Computed values

With r2SCAN meta-GGA, we obtain for La2SeSF2 in P4mm (at 600 K) a κL along a in a single 100 nm grain of 1.6 W/(m·K), a b-axis lattice thermal conductivity of a single 100 nm grain of 1.6 W/(m·K) and an intragranular κ_lat along the c axis (grain size 100 nm) of 1.3 W/(m·K).
With r2SCAN meta-GGA, we obtain for ordered CuIn0.75Al0.25Se2 in P1, no. 1 (remark: signs depend on the cell's orientation) an e21 of 0.00 C/m2, an e22 of 0.00 C/m2, an e23 of -0.01 C/m2, an e24 of 0.00 C/m2, an e25 of -0.09 C/m2 and an e26 of -0.09 C/m2.
With r2SCAN meta-GGA, we obtain for LiInSiO4 olivine a largest ωLO among the polar modes of 1070 cm-1.
Calculations on ordered Mg0.5Cd0.5Se in P-4m2, no. 115 (at a temperature of 300 K) with r2SCAN+rVV10 yield a lattice heat conductivity of 6.9 W/(m·K), an isotope-pure lattice thermal conductivity (LTC) of 7.1 W/(m·K), a lattice thermal conductivity at a grain size of 100 nm of 3.8 W/(m·K), a lattice thermal diffusivity αL of 4.8 mm²/s, a volumetric heat capacity at constant volume of 1.43 MJ/(m³ K) and a heat-capacity-weighted mean anharmonic linewidth relative to frequency (%) of 1.2.
Calculations on electrons in the conduction band of 3R-silver indium oxide with r2SCAN + spin-orbit coupling (remark: The undoped crystal's own electrons and holes change the coefficient by 10 μV/K or more up to 10¹⁹ per cm³ at 900 K, and the second set's often at heavier doping and lower temperature too. Those values hang on the gap, and on giving electrons and holes the same relaxation time. r2SCAN usually makes a gap too narrow. HSE06 gives these bands a gap of 1.61 eV) yield a thermopower at room temperature for a doping level of 1e+18 cm⁻³ of -350 μV K⁻¹, a thermopower at room temperature for a doping level of 1e+19 cm⁻³ of -166 μV K⁻¹ and a thermopower at room temperature for a doping level of 1e+20 cm⁻³ of -47 μV K⁻¹.
With r2SCAN+rVV10, we obtain for ordered W0.75Mo0.25S2 in P-6m2, no. 187 (at a temperature of 600 K) a median phonon MFP for thermal transport of 170 nm, a median group velocity of heat-carrying phonons of 3.0 km/s and a median relaxation time of heat-carrying phonons of 35 ps.
With r2SCAN+U and HSE06, we obtain for Mn2ZrF8 in I-4 a k²_max (thickness-shear mode) of 2.7 %, a highest e31,f under substrate clamping of 0.80 C/m2 and an energy-harvesting figure of merit FOM_max of 7.2 GPa.
With HSE06 + spin-orbit coupling, we obtain for holes in BaAgAs in P6_3/mmc, no. 194 a thermopower at 600 K for a doping level of 1e+18 cm⁻³ of 408 μV K⁻¹, a thermopower at 600 K for a doping level of 1e+19 cm⁻³ of 232 μV K⁻¹ and a thermopower at 600 K for a doping level of 1e+20 cm⁻³ of 110 μV K⁻¹.
With r2SCAN meta-GGA, we obtain for Sr2WO5 in C2/c, no. 15 (remark: has imaginary modes; without LO-TO splitting) a maximum zone-center phonon frequency (no LO-TO splitting) of 881 cm-1.
Calculations on calcium manganese pyrophosphate in P-1, no. 2 with r2SCAN+U yield a Ca phonon band center of 198 cm-1, a Mn phonon band center of 179 cm-1, a P phonon band center of 643 cm-1 and an O phonon band center of 514 cm-1.
With r2SCAN meta-GGA, we obtain for ordered CaHf0.5Ti0.5O3 in P2_1/c, no. 14 (at a temperature of 300 K) a median phonon MFP for thermal transport of 25 nm, a median group velocity of heat-carrying phonons of 3.3 km/s and a median relaxation time of heat-carrying phonons of 6.1 ps.
Calculations on scheelite-type yttrium arsenate in I4_1/a, no. 88 (at a temperature of 300 K) with r2SCAN meta-GGA yield a lattice heat conductivity of 12 W/(m·K), an isotope-pure lattice thermal conductivity (LTC) of 12 W/(m·K), a lattice thermal conductivity at a grain size of 100 nm of 8.1 W/(m·K), a lattice thermal diffusivity αL of 4.5 mm²/s, a volumetric heat capacity at constant volume of 2.58 MJ/(m³ K) and a heat-capacity-weighted mean anharmonic linewidth relative to frequency (%) of 1.1.
With r2SCAN and r2SCAN+rVV10, we obtain for TeSe3O in P1, no. 1 an electronic contribution to the dielectric constant of 8.71, an ionic part of the relative permittivity of 10.9, a refractive index n of 2.95, an optical birefringence of 0.639, a sub-bandgap reflectance of 0.244 and an optical polarizability of 22.0 Å³ per formula unit.
Calculations on electrons in the conduction band of indium(III) selenide in Cc, no. 9 with HSE06 + spin-orbit coupling yield a thermopower at 900 K for a doping level of 1e+18 cm⁻³ of -405 μV K⁻¹, a thermopower at 900 K for a doping level of 1e+19 cm⁻³ of -217 μV K⁻¹ and a thermopower at 900 K for a doping level of 1e+20 cm⁻³ of -79 μV K⁻¹.
Calculations on CuCoV4O12 in P1, no. 1 (at a temperature of 300 K) with r2SCAN+U yield a cubic anharmonic force as a percentage of the harmonic force at classical thermal displacements of 16, a % of heat-carrying phonon scattering from 4ph processes of 22 and a percentage of κ_lat carried by phonon coherences of 27.
With r2SCAN meta-GGA, we obtain for barium magnesium fluoride in Cmcm, no. 63 an average electronic dielectric constant of 2.26.